Simulation summary

PBEsol predicts that ruthenium at the coincidence-lattice interface of iridium (111) with the nitrogen-terminated (111) face of TiN (one solute atom per 1.02 nm², matched at 16:13 surface cells, rotated by 13.9°, TiN strained by 0.8% and 0.8%) (remark: the same calculation in r2SCAN missed its lab check; an idealized interface, with no sites tried inside the TiN) has a Rice-Wang ΔW_sep per solute, solute retained on the cleaved Ir surface (< 0 embrittling) of -0.84 eV.

RPBE predicts that Ta substituting for Al at the Σ5 (310)[001] symmetric tilt grain boundary in IrAl with the CsCl structure (one solute atom per 0.85 nm²) (remark: not checked against measurements) has a Rice-Wang ΔW_sep per solute, no solute migration to a better surface site after cleavage (< 0 embrittling) of 0.91 eV.

PBEsol predicts that Ni substituting for W at the coincidence interface of tetragonal WSi2(110) with Ti-terminated TiN(111) (one solute atom per 0.71 nm², matched at 4:9 surface cells, rotated by 0.2°, TiN strained by 1.2% and 0.4%) (remark: the same calculation in r2SCAN missed its lab check; an idealized interface, with no sites tried inside the TiN; the conductor would break within itself first) has a ΔW_sep per solute atom (Rice-Wang), solute on the WSi2 fracture surface, negative for embrittlement of -0.67 eV.

RPBE gives interfacial Y at coincident Mo(001)/TiN(001) (one solute atom per 0.79 nm², matched at 8:9 surface cells, rotated by 45°, TiN strained by -0.7% and -0.7%) (remark: the same calculation in r2SCAN missed its lab check; an idealized interface, with no sites tried inside the TiN) a Rice-Wang ΔW_sep per solute, solute retained on the cleaved Mo surface (< 0 embrittling) of -0.96 eV.